| formula | case | method | remark | min. E_seg, E(most stable segregation site) − E(most stable site in bulk Rh) [eV] |
|---|---|---|---|---|
| Ta at the Σ11 (113) symmetric tilt boundary about [1-10] in fcc Rh | 1.19 at/nm² of solute | r²SCAN | this method missed its lab check; the solute's site lies off the boundary plane | -0.02 |